Mg5Cu intermetallic (P-62m), (10-10) facet, 18.4-Å-thick slab by rVV10 (remark: doubtful: it includes the strain energy of another functional's geometry) => surface energy σ 0.88 J m⁻²
Pd2Cu2InSn (I4mm), (100) surface, 3.8 Å film by PBEsol => surface energy σ 1.24 J m⁻²
TbNi2Ge2 (I4/mmm), (100) surface, 4.0 Å film by HSE03 (remark: doubtful: it includes the strain energy of another functional's geometry) => surface energy σ 0.93 J m⁻²
magnesium mercury telluride (MgHg4Te5) (R3m), (010) facet, 4.6-Å-thick slab by AM05 (remark: doubtful: it includes the strain energy of another functional's geometry) => surface energy σ 0.18 J m⁻²